compound & space group & system & method & remark & substitution energy [eV] \\
\hline
InAl5As5Sb & Pm, no. 6 & S atom occupying an As lattice site (S_As) (site 2 of 5), 1-in-20 replacement & MACE-MPA-0 (machine-learned potential) & - & -0.60 \\
Ba2Mg2Ga & P-1 & Cd substituting for Ga, 1 in 6 & optB88-vdW & doubtful: it includes the strain energy of another functional's geometry & 0.28 \\
ZrNi2Si2 & I4/mmm, no. 139 & Li atom occupying a Ni lattice site (Li_Ni), 1-in-10 replacement & r2SCAN+rVV10 & - & 0.94 \\
ordered Cd0.5Hg0.5Se0.25Te0.75 & Pmm2, no. 25 & As atom occupying a Te lattice site (As_Te) (site 1 of 2), 1-in-12 replacement & r2SCAN+SOC & doubtful: it includes the strain energy of another functional's geometry & 1.07 \\
L12 TaCo3 & Pm-3m & Y substituting for Ta, 1 in 8 & DFT-r2SCAN & - & 2.13 \\
SrLaRh5As2 & P4/mmm, no. 123 & Zr atom occupying a La lattice site (Zr_La), 1-in-4 replacement & vdW-DF-cx & doubtful: it includes the strain energy of another functional's geometry & -1.15 \\
Hf2S (dihafnium sulfide) & P6_3/mmc, no. 194 & vanadium atom occupying a Hf lattice site, 1-in-16 replacement & PET-OMat-S (machine-learned potential) & - & 1.25 \\
Ti6PdAu & Pm-3, no. 200 & Pt atom occupying a Pd lattice site (Pt_Pd), 1-in-4 replacement & DFT (LDA) & doubtful: it includes the strain energy of another functional's geometry & -1.25 \\
Hf6RuGa2 & P-62m, no. 189 & Ge atom occupying a Ga lattice site (Ge_Ga), 1-in-6 replacement & r2SCAN+SOC & - & -0.57 \\
Cs2RbInI4 & P2/m, no. 10 & S atom occupying an I lattice site (S_I) (next to 3 Cs, 1 In and 2 Rb), 1-in-16 replacement & DFT-PBEsol & - & 1.68 \\
Sn4PtS10 & P-3m1, no. 164 & P atom occupying a S lattice site (P_S) (site 3 of 5), 1-in-30 replacement & MACE-MPA-0+D3(BJ) (machine-learned potential) & - & 1.91 \\
CaScAu4Al2 & R-3m, no. 166 & Si atom occupying an Al lattice site (Si_Al), 1-in-8 replacement & DFT-HSE06 & doubtful: it includes the strain energy of another functional's geometry & 0.93 \\